SevenNet-0 (machine-learned potential) gives La5Au (P4/mmm, No. 123) an average volume per atom of 34.2 Å³ per atom.

HSE12s gives Sr2IrCd2 (C2/m, No. 12) an average volume per atom of 29.1 Å³ per atom.

LDA predicts that a neutral H vacancy (site 1 of 2) in RbSiH3 (P21/m) (30-atom cell, from the pure elements) (remark: doubtful: it includes the strain energy of another functional's geometry) has a formation energy E_f of 1.48 eV.

r²SCAN predicts that neutral H at an interstitial site in RhPt2 (I4/mmm, No. 139) (27-atom host supercell) has a greatest distance moved by any host atom of 0.048 Å.

HSE gives the (11-20) surface of Al3B2As5 (R3m) (7.5 Å film) an average nearest-neighbor distance of 2.202 Å, a geometric slab thickness excluding atomic radii of 6.656 Å and a closest atom–atom distance of 2.039 Å.

GGA-PBEsol gives BiSb3Te6 (Imm2, No. 44) a softest optical mode frequency at q = 0 (negative if unstable) of 17.92 cm-1.

SOGGA gives an Au atom occupying a Zn lattice site (10-fold site) in ZrCu2Zn10 (P-1, No. 2) (substituted fraction x = 1/20) a DOS within ~0.4 eV of EF of 0.317 states/eV per atom.

PBEsol+DMFT predicts that VSn2 (P6422, No. 181) has a largest screened d-shell local moment in the paramagnetic phase of 0.799 μ_B, a largest instantaneous d-shell magnetic moment of 2.180 μ_B and a quasiparticle mass renormalisation of 1.730.

WC gives a Cd atom occupying a Li lattice site in LiNi2P2 (I4/mmm, No. 139) (substituted fraction x = 1/5) a DOS within ~0.4 eV of EF of 0.495 states/eV per atom.

HSE predicts that the (100) face of TbAg2Si2 (I4/mmm, No. 139) (4.1 Å thick) has a work function of 3.95 eV.

WC gives the (001) face of Mg2Au9 (C2/m, No. 12) (12.4 Å thick) a DOS within ~0.2 eV of EF of 0.293 states/eV per atom.

GGA-PBEsol predicts that a Cu atom occupying a vanadium lattice site in Zn3V2O8 (Cmce, No. 64) (substituted fraction x = 1/4) has a total spin magnetic moment of the cell of 3.955 μ_B and a highest spin magnetic moment among all atomic sites of 0.970 μ_B.